Simulation summary

Within r²SCAN, Mo₃In (211) (Pm3̄n) is found to have a WF of 4.29 eV.
Within r²SCAN+rVV10, Pd₂Ag₄Sn (151) (Cmmm) is found to have a WF of 4.50 eV.
NiPd₃Be₄ (111) (P4/mmm) (without spin polarization) was studied in r²SCAN, where its WF equals 4.91 eV.
TaNi₅Be₂ (113) (P4/mmm) (without spin polarization) was studied in r²SCAN, where its WF equals 4.79 eV.
ThNi₃ (012) (Pmma) (without spin polarization) was studied in r²SCAN+rVV10, where its WF equals 3.80 eV.
Within r²SCAN, PdB (010) (Cmcm) is found to have a WF of 4.51 eV.
Within r²SCAN, Sr₃Be₂ZnSi₃ (312) (Cmcm) is found to have a WF of 3.28 eV.
Within r²SCAN, Fe₄CoAl (103) (P4/mmm) is found to have a WF of 4.71 eV.
Within r²SCAN, the (111) surface of spinel CuRh2S4 (Fd-3m) is found to have a WF of 5.04 eV.
TlBi₂ (0001) (P6/mmm) was studied in r²SCAN+rVV10, where its WF equals 3.60 eV.
Within r²SCAN, Ta₂Co₃Ga (112̄2) (P6₃/mmc) is found to have a WF of 4.41 eV.
Within r²SCAN, the (210) surface of RhPdP (Pnma) is found to have a WF of 5.01 eV.
WAlGe (112̄1) (P3₂12) was studied in r²SCAN, where its WF equals 4.49 eV.
CaSiTe₃ (101̄4) (R3̄) was studied in r²SCAN+rVV10, where its WF equals 4.88 eV.
The (31-1) surface of Y2GaHf3N3 (C2/m) was studied in r²SCAN, where its WF equals 3.20 eV.
TiW₂Au (201) (P4₂/mmc) was studied in r²SCAN, where its WF equals 4.39 eV.